Calculated properties

compound	space group	system	theory	remark	result
LuScV2O8	I-4m2	-	PET-OMAD-S+D3(BJ) (machine-learned potential)	-	polycrystalline transverse sound velocity 3.242 km s⁻¹; Debye temperature (elastic) 473.7 K
ScAlPAs	R3m	-1% (11-20) biaxial strain	PET-MAD-S 1.6 (machine-learned potential)	-	strain energy 1.787 meV per atom; mean biaxial stress (tension positive) -1.138 GPa
Ir4Ni	R-3m	-2% biaxial strain in the (0001) plane	HSE	-	computed Eg 0.00 eV
NaReCl6	R-3	-	r2SCAN+D3(BJ)-ATM	-	enthalpy of formation -1.15 eV atom⁻¹
ordered Cd0.5Hg0.25Zn0.25Te	P3m1	-	HISS	-	Debye temperature (elastic) 174.9 K
Ba2CrNbS4O2	I4/mmm	-	MS1	not the ground state	computed Eg 0.50 eV
Ni5Al	Cmmm	-	HSE	doubtful	volume 11.2 Å³ per atom
BaSrHf3S8	Cm	-	GLLB-SC	-	computed Eg 3.18 eV
RuCu3Al4	Cmmm	-	GGA-PBEsol	-	computed Eg 0.00 eV
Ac2SeSBr2	P-4m2	+1.5% (001) biaxial strain	r²SCAN	without LO-TO splitting	maximum zone-center phonon frequency (no LO-TO splitting) 207 cm-1
Cs2LaBiTe4	P2/m	-	r²SCAN	-	harmonic average of the effective mass of holes over crystal directions 0.623 m_0
TiAuIn2	P4/mmm	-2.4% uniaxial strain parallel to [001]	PET-OMat-S (machine-learned potential)	-	lowest ω_opt(Γ) (< 0 if imaginary) 51.51 cm-1
PbHg4S4Se	R3m	lattice parameters set to CdHg4S4Se values	HSE	-	computed Eg 0.76 eV
RbLi2As	R-3m	-	PBEsol+D3(BJ)	-	lowest ω_opt(Γ) (< 0 if imaginary) 55.59 cm-1
ordered Cs0.5K1.5AuSb	Pm	-	GGA-PBEsol	-	volume 34.8 Å³ per atom
ordered Sn0.5Si0.5O2	Cmmm	+3% (010) biaxial strain	r²SCAN	-	lattice parameter along the a axis 6.442 angstrom; lattice constant b 6.386 angstrom; cell parameter along the c axis 3.039 angstrom; theoretical density 5.600 g/cc; ⟨dNN⟩ 1.879 angstrom; minimum first-shell coordination distance d_min of Si 1.808 angstrom